interfacial W in the Ru(0001)/Ti(0001) coincidence cell, most stable site, one solute atom per 1.01 nm², matched at 16:13 surface cells, rotated by 13.9°, Ti strained by 2.2% and 2.2% by r2SCAN meta-GGA (remark: an idealized interface, with no sites tried inside the Ti) → nearest Ru neighbor distance of the W solute 2.64 Å, Bader partial charge of the W impurity atom 0.91 e, on-site moment of the W solute by Hirshfeld population analysis 0.00 Bohr magnetons, Voronoi volume of the W solute 13.8 Å^3
W at the (11-22)[1-100] symmetric tilt grain boundary in hcp Ru, most stable site, one solute atom per 0.95 nm² by r2SCAN meta-GGA → nearest Ru neighbor distance of the W solute 2.66 Å, Bader partial charge of the W impurity atom 0.89 e, Voronoi volume of the W solute 14.4 Å^3